PET-OMAD-S (machine-learned potential) gives ZrTi₆Sn₃Si [R3m] an atomic volume of 17.8 Å³ per atom. r2SCAN+rVV10 gives a Ta_Ca center in cubic CaF₂ (1/8 substitution) a substitutional energy of 8.80 eV.